TiSi2(131) surface step SiHCl3(ad) → SiHCl2(ad) + Cl(ad) (Strukturbericht C54, Si/Ti-terminated, cell edges a < b < c) by rev-vdW-DF2 => Cl-Si distance in the transition state (breaking bond) 2.17 Å, magnitude of the transition state's imaginary frequency (rigid slab) 214 cm-1, net Bader charge on the adsorbate in the transition state -0.22 e, zero-point correction to the forward barrier -0.04 eV